* NdCdGa (P-62m), electrons: hybrid DFT (HSE06) S (600 K, doping 1e+18 cm⁻³) -23 μV/K, S (600 K, doping 1e+19 cm⁻³) -23 μV/K, S (600 K, doping 1e+20 cm⁻³) -24 μV/K, S (600 K, doping 1e+21 cm⁻³) -29 μV/K